wolframite-type scandium orthoniobate was studied in r2SCAN, where its electron self-trapping energy equals 0.40 eV and its depth of the self-trapped electron's level equals 1.18 eV. AgBiOTe in P4/nmm was studied in HSE06, where its calculated least direct gap equals 1.04 eV and its calculated band gap with spin-orbit coupling equals 0.43 eV.